Calculated properties

crystal  symmetry  case  functional  remark  result
BiSb3SeTe5  Cm, monoclinic  neutral tellurium vacancy (site 2 of 5), relative to the pure elements, supercell of 30 atoms  PBE+D3  doubtful: it includes the strain energy of another functional's geometry  formation energy 1.5 eV
Cs2HgTe2  Pbam  -  HSE06  -  calculated energy band gap 2.6 eV
RuAl  P213, cubic  -  PBEsol  -  density of states within about 0.2 eV of the Fermi energy 0.735 states/eV per atom
TiSi  Cmmm  (100) surface, 3.6 Å film  LDA  -  density of states within about 0.2 eV of the Fermi energy 1.459 states/eV per atom
BiBa3N  P63/mmc, hexagonal  -  SevenNet-0 (machine-learned potential)  -  E_f -0.8 eV per atom
HfNi2Sb(10-10) surface  P63/mmc, hexagonal  7.3 Å thick film  SevenNet-0 (machine-learned potential)  -  surface energy per unit area 1.6 J m⁻²
ordered WSe1.75S0.25  R3m, rhombohedral  -  PBE+D3(BJ)  -  V/N 20 Å³ per atom
Hf2Ti3CN4  R3m, rhombohedral  boron on the nitrogen site (site 3 of 4), B doping level: 25%  PBE  doubtful: the average over energy may be far from the value at the Fermi level itself, and can even change the other way  density of states within about 0.4 eV of the Fermi energy 0.365 states/eV per atom
InCu3O2(0001) surface  R-3m, rhombohedral  6.5 Å thick film  PBEsol  -  EA 3.9 eV
Sn2ZrTiO6  R3m  -  PBEsol  -  E_f -2.5 eV per atom
CrHf2CN2  P3m1  -  PET-OMat-S (machine-learned potential)  -  c44 140.1 GPa; Hill-averaged Poisson ratio 0.243; isotropic aggregate V_P 6.020 km s⁻¹; transverse acoustic velocity v_T in polycrystalline form 3.507 km s⁻¹; θ_D from the mean sound velocity 521.3 K
CdPO3  R3, rhombohedral  -  PBE+D3(BJ)  -  calculated energy band gap 1.4 eV
ordered WSe1.25Te0.75  P1, triclinic  neutral selenium antisite on the tellurium site (site 1 of 3), relative to the pure elements, supercell of 24 atoms  rVV10  -  formation energy -0.7 eV
MgPb  Pmma, orthorhombic  -  PBE  -  density of states within about 0.2 eV of the Fermi energy 0.392 states/eV per atom; average v_F 12.54 10⁵ m/s
TiNbRu2  P4/mmm, tetragonal  -  MACE-MPA-0 (machine-learned potential)  -  V/N 15 Å³ per atom
GeBiSbTe4  P2/m, monoclinic  -  LDA  doubtful: it includes the strain energy of another functional's geometry  E_f -0.1 eV per atom